formula & case & functional & remark & ¹⁷O QCC (C_Q) [MHz] \\
\hline
low-density non-crystalline InGaZnO$_{4}$ (mass density 4.75 g/cm³) & O atom (bonded to 1 In, 1 Ga and 1 Zn; 2.91 Å from the defect) at interstitial H (charge -1; as H on metal; nearest metals Ga at 1.5 Å, Ga at 3.2 Å and In at 4.0 Å) & LAK on r2SCAN geometries & such values missed their lab check; a learned potential made the glass; usually not the lowest form at this charge & 4.40 \\